Computed values

1. tetragonal rutile SnO₂, substitutional W impurity at the Sn site (W_Sn), charge +1, spin 1/2, about D2h symmetry, nucleus: W with 6 O at 1.95 to 1.99 Å, part of the defect and with the most spin: r²SCAN on HSE06 geometries (remark: sensitive to the k-mesh) spin-up minus spin-down electron count in the atom's Voronoi cell 0.735 electrons
2. monoclinic HfO₂ (P2₁/c, #14), Ba–Ti complex (Ba_Hf–Ti_Hf), charge -3, spin 1/2, about C1 symmetry, nucleus: Hf with 7 O at 2.03 to 2.26 Å, 3.34 Å from the atom with the most spin: HSE spin-up minus spin-down electron count in the atom's Voronoi cell 0.003 electrons, atomic d spin population ρ_d (PAW sphere) 0.003 electrons
3. zinc-blende Si₀.₅Ge₀.₅ (F4̄3m, #216), Sn–vacancy complex (Sn_Ge–V_Si), an ordered alloy, charge 0, spin 1, about C3v symmetry, nucleus: Si with 4 Ge at 2.40 Å, 6.09 Å from the atom with the most spin, mean of 6 alike: HSE (remark: the ground state is unsure; probably depends on the cell's size) spin-up minus spin-down electron count in the atom's Voronoi cell 0.014 electrons, l = 0 projected spin population in the atom's PAW sphere 0.001 electrons, N_p↑ − N_p↓ in the atom's PAW sphere 0.005 electrons, atomic d spin population ρ_d (PAW sphere) 0.001 electrons
4. corundum (Al₂O₃), Mg–Y complex (Mg_Al–Y_Al), charge 0, spin 1/2, about C1 symmetry, nucleus: Al with 6 O at 1.80 to 1.99 Å, 1.97 Å from the atom with the most spin: r²SCAN on HSE06 geometries spin-up minus spin-down electron count in the atom's Voronoi cell -0.007 electrons
5. wurtzite GaN (P63mc), Fe on Ga's site next to P on N's site, charge +1, spin 2, about C3v symmetry, nucleus: Fe with 3 N at 1.91 Å and 1 P at 2.22 Å, part of the defect and with the most spin: r²SCAN on HSE06 geometries (remark: may be spin-contaminated) spin-up minus spin-down electron count in the atom's Voronoi cell 3.394 electrons
6. 4H-SiC, substitutional vanadium impurity at the Si site next to F at an interstitial site, 4H polytype, charge -2, spin 1, on the hexagonal site of Si, about Cs symmetry, nucleus: Si with 4 C at 1.82 to 1.90 Å, 3.11 Å from the atom with the most spin, mean of 2 alike: r²SCAN on HSE06 geometries spin-up minus spin-down electron count in the atom's Voronoi cell 0.007 electrons
7. A-type La₂O₃, N–Si complex (N_O–Si_La), charge -1, spin 1/2, on the O site with 4 La at a mean 2.39 Å, about C1 symmetry, nucleus: La with 7 O at 2.41 to 2.94 Å, with the most spin: r²SCAN on HSE06 geometries (remark: this charge is never the stable one; the cell is far too small for this state) spin-up minus spin-down electron count in the atom's Voronoi cell 0.131 electrons
8. ordered Hf₀.₅Zr₀.₅O₂ (Pc, #7), Sc–Y complex (Sc_Hf–Y_Hf), polar orthorhombic phase, Hf and Zr in alternate (001) planes, charge -1, spin 1/2, about C1 symmetry, nucleus: Y with 7 O at 2.16 to 2.43 Å, part of the defect, 2.43 Å from the atom with the most spin: r²SCAN on HSE06 geometries (remark: this charge is never the stable one) spin-up minus spin-down electron count in the atom's Voronoi cell 0.004 electrons
9. wurtzite AlN, Sc–Ti complex (Sc_Al–Ti_Al), charge -1, spin 1, about Cs symmetry, nucleus: Ti with 4 N at 2.03 to 2.22 Å, part of the defect and with the most spin: DD-PBE0 on HSE06 geometries spin-up minus spin-down electron count in the atom's Voronoi cell 1.419 electrons
10. C (Fd-3m), Be on C's site next to interstitial C, charge -1, spin 1/2, about C1 symmetry, nucleus: C with 3 C at 1.51 to 1.53 Å and 1 Be at 1.65 Å, 2.25 Å from the atom with the most spin: r²SCAN on HSE06 geometries (remark: this charge is never the stable one) spin-up minus spin-down electron count in the atom's Voronoi cell 0.059 electrons
11. zinc-blende InP, Si–vacancy complex (Si_In–V_P), charge +1, spin 1/2, about Cs symmetry, nucleus: In with 3 P at 2.59 to 2.67 Å and 1 In at 3.22 Å, 4.13 Å from the atom with the most spin, mean of 2 alike: DD-PBE0 on HSE06 geometries spin-up minus spin-down electron count in the atom's Voronoi cell 0.025 electrons
12. tetragonal ZrSiO₄ (I4₁/amd, #141), Al–P complex (Al_Si–P_Si), charge +1, spin 1/2, about Cs symmetry, nucleus: Al with 4 O at 1.71 to 1.81 Å, part of the defect, 1.81 Å from the atom with the most spin: r²SCAN on HSE06 geometries spin-up minus spin-down electron count in the atom's Voronoi cell -0.008 electrons
13. zinc-blende GaAs (F-43m), O on As's site next to Te on As's site, charge +1, spin 1/2, about C1 symmetry, nucleus: Ga with 3 As at 2.46 Å, with the most spin: PBEsol on HSE06 geometries (remark: this charge is never the stable one) spin-up minus spin-down electron count in the atom's Voronoi cell 0.283 electrons
14. hafnon (HfSiO₄), Si–Si complex (Si_Hf–Si_Hf), charge +2, spin 1, about C1 symmetry, nucleus: Si with 4 O at 1.60 to 1.71 Å, part of the defect, 7.06 Å from the atom with the most spin: HSE spin-up minus spin-down electron count in the atom's Voronoi cell 0.000 electrons
15. beta-Si3N4 (P63/m), Mg on Si's site next to Si on N's site, charge 0, spin 1/2, on the N site with 3 Si at a mean 1.73 Å, about Cs symmetry, nucleus: Si with 3 N at 1.74 to 1.77 Å and 1 Mg at 2.45 Å, 3.11 Å from the atom with the most spin: HSE spin-up minus spin-down electron count in the atom's Voronoi cell 0.261 electrons, l = 0 projected spin population in the atom's PAW sphere 0.059 electrons, N_p↑ − N_p↓ in the atom's PAW sphere 0.096 electrons, atomic d spin population ρ_d (PAW sphere) 0.008 electrons
16. rutile TiO₂, substitutional Ru impurity at the Ti site (Ru_Ti), charge +1, spin 3/2, about D2h symmetry, nucleus: O with 3 Ti at 1.94 to 1.99 Å, 4.57 Å from the atom with the most spin, mean of 8 alike: r²SCAN on HSE06 geometries spin-up minus spin-down electron count in the atom's Voronoi cell 0.004 electrons
17. monoclinic ZrO₂, Ge–Hf complex (Ge_Zr–Hf_Zr), charge -1, spin 1/2, about C1 symmetry, nucleus: Hf with 7 O at 2.04 to 2.27 Å, part of the defect, 3.06 Å from the atom with the most spin: PBEsol on HSE06 geometries (remark: this charge is never the stable one) spin-up minus spin-down electron count in the atom's Voronoi cell 0.002 electrons
18. diamond cubic Si (Fd3̄m, #227), Pt–Sn complex (Pt_Si–Sn_Si), charge +1, spin 1/2, about Cs symmetry, nucleus: Si with 3 Si at 2.34 to 2.36 Å and 1 Pt at 2.35 Å, with the most spin: HSE spin-up minus spin-down electron count in the atom's Voronoi cell 0.214 electrons, l = 0 projected spin population in the atom's PAW sphere 0.009 electrons, N_p↑ − N_p↓ in the atom's PAW sphere 0.085 electrons
19. α-quartz SiO₂, Sn–Na complex (Sn_Si–Naᵢ), charge 0, spin 1/2, about C1 symmetry, nucleus: Sn with 4 O at 1.99 to 2.05 Å, part of the defect and with the most spin: PBEsol on HSE06 geometries spin-up minus spin-down electron count in the atom's Voronoi cell 0.457 electrons
20. alpha-Ge, H at an interstitial site (Hᵢ), at the measured lattice, charge 0, spin 1/2, about D3d symmetry, nucleus: Ge with 1 H at 1.68 Å and 3 Ge at 2.41 to 2.42 Å, with the most spin, mean of 2 alike: DD-PBE0 on HSE06 geometries (remark: this charge is never the stable one; probably depends on the cell's size) spin-up minus spin-down electron count in the atom's Voronoi cell 0.066 electrons
21. cubic BN, O–Si complex (O_N–Si_B), charge +1, spin 1/2, about Cs symmetry, nucleus: Si with 1 O at 1.66 Å and 3 N at 1.69 to 1.75 Å, part of the defect, 2.54 Å from the atom with the most spin: HSE (remark: this charge is never the stable one) spin-up minus spin-down electron count in the atom's Voronoi cell 0.163 electrons, l = 0 projected spin population in the atom's PAW sphere 0.013 electrons, N_p↑ − N_p↓ in the atom's PAW sphere 0.049 electrons, atomic d spin population ρ_d (PAW sphere) 0.026 electrons
22. bixbyite In2O3 (Ia-3), Sn on In's site next to interstitial O, charge 0, spin 1/2, on the In site with 6 O at a mean 2.19 Å, about C1 symmetry, nucleus: Sn with 7 O at 2.04 to 2.22 Å, part of the defect, 2.04 Å from the atom with the most spin: DD-PBE0 on HSE06 geometries (remark: this charge is never the stable one) spin-up minus spin-down electron count in the atom's Voronoi cell -0.009 electrons